* zinc-blende GaP (space group F-43m), Hf on Ga's site, charge -1, spin 1, about C3v symmetry, nucleus: P with 3 Ga at 2.34 Å and 1 Hf at 2.48 Å, 2.48 Å from the atom with the most spin, mean of 3 alike: DD-PBE0 on HSE06 geometries spin-up minus spin-down electron count in the atom's Voronoi cell 0.078 electrons
* polar orthorhombic (Pca21) ZrO2 with Al on 6.25% of the cation sites and Ta on 6.25% of the cation sites, clamped to the polar phase's (001) plane at -2% biaxial strain, in its own lowest orientation, one quasi-random Zr28Al2Ta2O64 cell: r2SCAN+rVV10 (remark: not checked against measurements) energy relative to the polar o-phase (Pca2_1) film -12.9 meV per formula unit
* gaseous B(OiPr)3, name: triisopropoxyborane: binary-encounter-Bethe (BEB) theory on G0W0 levels//ωB97X-D3(BJ) (remark: not checked against measurements) total electron-impact ionization cross section Q_ion(12 eV) 0.432 Å², total electron-impact ionization cross section Q_ion(15 eV) 3.09 Å², total electron-impact ionization cross section Q_ion(20 eV) 10.2 Å², total electron-impact ionization cross section Q_ion(30 eV) 21.1 Å², total electron-impact ionization cross section Q_ion(50 eV) 30.4 Å², total electron-impact ionization cross section Q_ion(70 eV) 32.7 Å²
* beta-Ga₂O₃ (space group C2/m), Sr-on-Ga substitution, octahedral Ga site, charge -1, no free-carrier scattering, 1e20 defects/cm³: r2SCAN + T-matrix and Boltzmann transport (remark: this method missed its lab check on dopants that give free carriers; the longest shear waves are probably too slow) average mass-only phonon-defect scattering rate at 1 THz 0.0055 ns⁻¹
* amorphous ternary oxide containing indium and zinc in a mole ratio of 1 to 5, Zn atom (bonded to 4 O; 3.08 Å from the defect) at interstitial H (charge -1; as a hydroxyl; nearest metals Zn at 2.4 Å, Zn at 2.6 Å, Zn at 2.7 Å, Zn at 2.9 Å and Zn at 3.0 Å): HSE06 on r2SCAN geometries (remark: such values missed their lab check; a learned potential made the glass; it may ionize in a larger cell; metals trap two of the electrons, and in HSE06 such forms are almost never as stable as charge +1) ⁶⁷Zn NMR quadrupolar coupling parameter C_Q -28.0 MHz
* 4H-SiC, N-on-C substitution next to a C-site vacancy, on the hexagonal site of C and the quasi-cubic site of C, net spin 0 μB at charge +3 and 1 μB at charge +2, in a metastable form at charge +2: HISS (remark: the pair isn't bound at some charges; such values missed their lab check) vertical luminescence energy for conduction-band electron capture, initial defect charge +3 1.54 eV, E_opt (vertical), electron photoionization to the conduction band from charge +2 2.84 eV, vertical optical emission energy, defect to valence band, charge +2 before capture 0.84 eV, Franck-Condon photoionization energy for hole release from charge +3 2.14 eV
* reaction dmap* → CH3N(CH3)CH2C(CH3)O* + H* on Al/Ni-terminated NiAl(110) precovered with 6.4 O per nm², 0.94 nm² cell, dmap: 1-dimethylamino-2-propoxide: harmonic transition-state theory on r2SCAN+rVV10//rev-vdW-DF2 (remark: the same calculation in rev-vdW-DF2 missed its lab check on clean surfaces' barriers; the barrier may be too high, as the path starts above the reactants' lowest state; the surface itself rearranges; the search may have missed a lower arrangement of the layer) 200 °C forward rate constant, log10(k/s⁻¹) -1.0, 300 °C forward rate constant, log10(k/s⁻¹) 1.7, 400 °C forward rate constant, log10(k/s⁻¹) 3.6
* monoclinic Al₇BN₈ (space group Cm), Y-on-Al substitution, an ordered alloy, on the 4b site with 4 N neighbours at a mean 1.90 Å: DFT (r2SCAN) (remark: this charge state isn't settled) Bader charge of the Y atom in charge state -2 1.83 e